Nb2S4IBr3 [Cm, No. 8]
functional: r2SCAN with spin-orbit coupling
VBM spin splitting (r2SCAN): 9 meV
CB-edge spin splitting Δ_c from r2SCAN: 26 meV
valley splitting Δ_v of the valence band edge at the r²SCAN level: 9 meV

In3AsTe2Br2 [P3m1, No. 156]
functional: r2SCAN with spin-orbit coupling
VBM spin splitting (r2SCAN): 0.000 meV
Rashba parameter at the VBM (r2SCAN): 0.01 eV Å
CB-edge spin splitting Δ_c from r2SCAN: 3 meV
r2SCAN Rashba coefficient α_R at the CBM: 0.37 eV Å
uniaxial spin fraction at the CB edge (r2SCAN): 50 %

Rb2ScInF6 [Fm-3m, No. 225]
functional: r2SCAN with spin-orbit coupling
VBM spin splitting (r2SCAN): 0.000 meV
Rashba parameter at the VBM (r2SCAN): 0.00 eV Å
CB-edge spin splitting Δ_c from r2SCAN: 0.000 meV
r2SCAN Rashba coefficient α_R at the CBM: 0.00 eV Å
valley splitting Δ_v of the valence band edge at the r²SCAN level: 0.000 meV

TlPb3Se3F [P3m1, No. 156]
functional: r2SCAN with spin-orbit coupling
VBM spin splitting (r2SCAN): 120 meV
Rashba parameter at the VBM (r2SCAN): 1.61 eV Å
fraction of the valence-band-edge spin texture along a single axis (r2SCAN): 50 %
CB-edge spin splitting Δ_c from r2SCAN: 178 meV
r2SCAN Rashba coefficient α_R at the CBM: 2.36 eV Å

Pb2WO5 [Cc]
functional: r2SCAN with spin-orbit coupling
VBM spin splitting (r2SCAN): 2 meV
CB-edge spin splitting Δ_c from r2SCAN: 155 meV
r2SCAN Rashba coefficient α_R at the CBM: 0.62 eV Å
uniaxial spin fraction at the CB edge (r2SCAN): 67 %
overall single-axis fraction of the CBM spin texture (r2SCAN): 61 %

AuAlO2 [R-3m, No. 166]
functional: r2SCAN with spin-orbit coupling
VBM spin splitting (r2SCAN): 0.000 meV
Rashba parameter at the VBM (r2SCAN): 0.00 eV Å
CB-edge spin splitting Δ_c from r2SCAN: 0.000 meV
r2SCAN Rashba coefficient α_R at the CBM: 0.00 eV Å
valley splitting Δ_v of the valence band edge at the r²SCAN level: 0.000 meV

BiCd4O(BO3)3 [Cm, No. 8]
functional: r2SCAN with spin-orbit coupling
VBM spin splitting (r2SCAN): 6 meV
CB-edge spin splitting Δ_c from r2SCAN: 51 meV
r2SCAN Rashba coefficient α_R at the CBM: 0.61 eV Å
uniaxial spin fraction at the CB edge (r2SCAN): 97 %
overall single-axis fraction of the CBM spin texture (r2SCAN): 82 %

RbKCeTeO6 [R3, No. 146]
functional: r2SCAN with spin-orbit coupling
VBM spin splitting (r2SCAN): 8 meV
Rashba parameter at the VBM (r2SCAN): 0.12 eV Å
fraction of the valence-band-edge spin texture along a single axis (r2SCAN): 50 %
CB-edge spin splitting Δ_c from r2SCAN: 21 meV
valley splitting Δ_v of the valence band edge at the r²SCAN level: 0.000 meV

Ge2Te3I4 [P-3m1, No. 164]
functional: r2SCAN with spin-orbit coupling
VBM spin splitting (r2SCAN): 0.000 meV
Rashba parameter at the VBM (r2SCAN): 0.00 eV Å
CB-edge spin splitting Δ_c from r2SCAN: 0.000 meV
r2SCAN Rashba coefficient α_R at the CBM: 0.00 eV Å
valley splitting Δ_v of the valence band edge at the r²SCAN level: 0.000 meV

Na4CuAgSb2 [C2/m]
functional: r2SCAN with spin-orbit coupling
VBM spin splitting (r2SCAN): 0.000 meV
Rashba parameter at the VBM (r2SCAN): 0.00 eV Å
CB-edge spin splitting Δ_c from r2SCAN: 0.000 meV
r2SCAN Rashba coefficient α_R at the CBM: 0.00 eV Å
valley splitting Δ_v of the valence band edge at the r²SCAN level: 0.000 meV

InSiTe3 [R-3]
functional: r2SCAN with spin-orbit coupling
VBM spin splitting (r2SCAN): 0.000 meV
Rashba parameter at the VBM (r2SCAN): 0.00 eV Å
CB-edge spin splitting Δ_c from r2SCAN: 0.000 meV
r2SCAN Rashba coefficient α_R at the CBM: 0.00 eV Å
valley splitting Δ_v of the valence band edge at the r²SCAN level: 0.000 meV

Cs3Tl(TeO3)2 [P3]
functional: r2SCAN with spin-orbit coupling
VBM spin splitting (r2SCAN): 2 meV
Rashba parameter at the VBM (r2SCAN): 0.05 eV Å
CB-edge spin splitting Δ_c from r2SCAN: 122 meV
valley splitting Δ_v of the valence band edge at the r²SCAN level: 0.000 meV

LiBiS2 [C2/m, No. 12]
functional: r2SCAN with spin-orbit coupling
VBM spin splitting (r2SCAN): 0.000 meV
Rashba parameter at the VBM (r2SCAN): 0.00 eV Å
CB-edge spin splitting Δ_c from r2SCAN: 0.000 meV
r2SCAN Rashba coefficient α_R at the CBM: 0.00 eV Å
valley splitting Δ_v of the valence band edge at the r²SCAN level: 0.000 meV

CuZnTeI [Pmm2]
functional: r2SCAN with spin-orbit coupling
VBM spin splitting (r2SCAN): 8 meV
Rashba parameter at the VBM (r2SCAN): 0.23 eV Å
fraction of the valence-band-edge spin texture along a single axis (r2SCAN): 75 %
CB-edge spin splitting Δ_c from r2SCAN: 7 meV
r2SCAN Rashba coefficient α_R at the CBM: 0.44 eV Å

HgGeTe5 [I-4, No. 82]
functional: r2SCAN with spin-orbit coupling
VBM spin splitting (r2SCAN): 94 meV
Rashba parameter at the VBM (r2SCAN): 0.51 eV Å
fraction of the valence-band-edge spin texture along a single axis (r2SCAN): 67 %
overall uniaxial spin fraction at the valence band maximum in r²SCAN: 65 %
CB-edge spin splitting Δ_c from r2SCAN: 76 meV

SbSCl (antimony sulfochloride) [Pm, No. 6]
functional: r2SCAN with spin-orbit coupling
VBM spin splitting (r2SCAN): 3 meV
Rashba parameter at the VBM (r2SCAN): 0.06 eV Å
fraction of the valence-band-edge spin texture along a single axis (r2SCAN): 89 %
overall uniaxial spin fraction at the valence band maximum in r²SCAN: 89 %
CB-edge spin splitting Δ_c from r2SCAN: 200 meV